Computed values

## GaAs [F-43m], C on Ga's site at the Ga core of the Frank partial of vacancy type, Burgers vector 1/3⟨111⟩, line along ⟨110⟩, fault plane (111), lowest core structure found, one defect per 16.0 Å of line
r²SCAN results
C nearest-neighbour distance at the dislocation core (q = -1): 2.03 Å
Löwdin charge on C at the dislocation core in charge state -1: -0.61 e
distance of the lowest-energy site from the dislocation core centre, charge state -1: 1.1 Å
ΔV/V (Voronoi) of its most favorable site in the clean core (q = -1): 9.4 %